formula; symmetry; theory; result
Zr2TaAl; P4/mmm, no. 123; DFT-r2SCAN; "Vzz(Zr) 2.98 ×10²¹ V/m²; η of the EFG at Zr 0.00; absolute value of the nuclear quadrupole coupling constant of zirconium 12.7 MHz; highest ν_NQR(Zr) 3.81 MHz; Vzz(Ta) 15.6 ×10²¹ V/m²; η of the EFG at Ta 0.00"
YBiWO6; P-31c, no. 163; DFT-r2SCAN; "Vzz(Y) 7.81 ×10²¹ V/m²; η of the EFG at Y 0.00; Vzz(Bi) -1.97 ×10²¹ V/m²; η of the EFG at Bi 0.00; absolute value of the nuclear quadrupole coupling constant of bismuth 20.1 MHz; highest ν_NQR(Bi) 3.35 MHz"
LaY2Se3; P-3m1; r2SCAN+rVV10; "Vzz(La) -2.33 ×10²¹ V/m²; η of the EFG at La 0.00; absolute value of the nuclear quadrupole coupling constant of lanthanum 11.6 MHz; highest ν_NQR(La) 2.49 MHz; Vzz(Y) 0.17 ×10²¹ V/m²; η of the EFG at Y 0.00"
MgRhPt; Imma; DFT-r2SCAN; "Vzz(Mg) -0.14 ×10²¹ V/m²; η of the EFG at Mg 0.09; absolute value of the nuclear quadrupole coupling constant of magnesium 0.665 MHz; highest ν_NQR(Mg) 0.199 MHz; Vzz(Rh) -3.79 ×10²¹ V/m²; η of the EFG at Rh 0.70"
CaPd2P; Pnma; DFT-r2SCAN; "Vzz(Ca) 1.50 ×10²¹ V/m²; η of the EFG at Ca 0.73; absolute value of the nuclear quadrupole coupling constant of calcium 1.48 MHz; highest ν_NQR(Ca) 0.298 MHz; Vzz(P) -3.05 ×10²¹ V/m²; η of the EFG at P 0.92"
K4UNb3O12; Im-3m; r2SCAN+U; "Vzz(K) 1.08 ×10²¹ V/m²; η of the EFG at K 0.00; absolute value of the nuclear quadrupole coupling constant of potassium 1.58 MHz; highest ν_NQR(K) 0.791 MHz; Vzz(Nb) -7.92 ×10²¹ V/m²; η of the EFG at Nb 0.00"
Zr2RuGe2; C2/m, no. 12; DFT-r2SCAN; "Vzz(Ru) 5.19 ×10²¹ V/m²; η of the EFG at Ru 0.14; absolute value of the nuclear quadrupole coupling constant of ruthenium 57.7 MHz; highest ν_NQR(Ru) 17.2 MHz"
VNi15Al4; P4/mmm; DFT-r2SCAN; "Vzz(V) 0.76 ×10²¹ V/m²; η of the EFG at V 0.00; absolute value of the nuclear quadrupole coupling constant of vanadium 0.950 MHz; highest ν_NQR(V) 0.204 MHz"
ZrTaOs; Imma, no. 74; DFT-r2SCAN; "Vzz(Zr) 5.76 ×10²¹ V/m²; η of the EFG at Zr 0.41; absolute value of the nuclear quadrupole coupling constant of zirconium 24.5 MHz; highest ν_NQR(Zr) 7.14 MHz; Vzz(Ta) 15.1 ×10²¹ V/m²; η of the EFG at Ta 0.89"
PbInSnBr5; C2/c, no. 15; r2SCAN+rVV10; "Vzz(Pb) 11.7 ×10²¹ V/m²; η of the EFG at Pb 0.59; Vzz(In) 4.46 ×10²¹ V/m²; η of the EFG at In 0.59; absolute value of the nuclear quadrupole coupling constant of indium 83.3 MHz; highest ν_NQR(In) 13.5 MHz"
YTiSbO6; P-31c; DFT-r2SCAN; "Vzz(Y) -1.63 ×10²¹ V/m²; η of the EFG at Y 0.00; Vzz(Ti) 1.73 ×10²¹ V/m²; η of the EFG at Ti 0.00; absolute value of the nuclear quadrupole coupling constant of titanium 10.3 MHz; highest ν_NQR(Ti) 2.21 MHz"
TaFe2Rh; P4/mmm, no. 123; DFT-r2SCAN; "Vzz(Rh) -5.33 ×10²¹ V/m²; η of the EFG at Rh 0.00"